Formula  Space group  Method  Magnetic moment [μB per atom]
orthorhombic BaPbTi$_{2}$O$_{6}$ (barium lead titanium oxide)  Amm2, orthorhombic  r2SCANh  0.00
hexagonal Mg$_{4}$NiO$_{5}$ (magnesium nickel oxide)  P6$_{3}$/mmc, hexagonal  r2SCAN+U  0.00
cubic BeIn$_{6}$As$_{4}$Se$_{4}$  F-43m, cubic  r2SCAN+rVV10  0.00
full-Heusler Ba$_{2}$AuSb  -  r2SCAN+rVV10  0.00
trigonal Sc$_{9}$Re$_{12}$Ru$_{8}$N$_{6}$ (scandium rhenium ruthenium nitride)  P312, trigonal  r²SCAN  0.00
orthorhombic NaRaH$_{3}$ (sodium radium hydride)  Imma, orthorhombic  r²SCAN  0.00
Hf5Ge3N  P63/mcm  r²SCAN  0.00
monoclinic NiCo$_{2}$(PO$_{4}$)$_{2}$  C2/m, monoclinic  r2SCAN+U  0.00
monoclinic Ir$_{2}$SiSb$_{2}$Te  P2$_{1}$, monoclinic  HSEsol  0.00
orthorhombic LiCrO$_{2}$ (lithium chromium oxide)  Pnma, orthorhombic  r²SCAN  0.00
Rb2Ge4O9  P63/m  r2SCAN0  0.00
triclinic CuWO4  P-1  r2SCAN+U  0.00
CoNi2  P-3m1  r²SCAN  1.10
monoclinic Sc$_{2}$Ti$_{2}$O$_{7}$ (scandium titanium oxide)  Cm, monoclinic  r²SCAN  0.00
ScRuSb  P42/mmc  r²SCAN  0.00
Pt2ThSe4  I41/a  r2SCAN+rVV10  0.00
monoclinic Cs$_{2}$SrGeO$_{4}$  P2$_{1}$/m, monoclinic  r²SCAN  0.00
tetragonal LaScPd$_{2}$SnTe  P-4m2, tetragonal  PBEsol  0.00
rhombohedral ordered PaSb$_{0.5}$As$_{0.5}$  R-3m, rhombohedral  r2SCAN+rVV10  0.00
chalcopyrite In$_{0.5}$Al$_{0.5}$As  -  r2SCANh  0.00
hexagonal Hf$_{2}$S (hafnium sulfide)  P6$_{3}$/mmc, hexagonal  r²SCAN  0.00
orthorhombic PbSn$_{2}$S$_{5}$ (lead tin sulfide)  Cmcm, orthorhombic  r2SCAN+rVV10  0.00
orthorhombic Pb$_{2}$Bi$_{2}$O$_{7}$ (lead bismuth oxide)  Ima2, orthorhombic  r²SCAN  0.00
Li2MgGe2Te2Se2  R-3m  r2SCAN+rVV10  0.00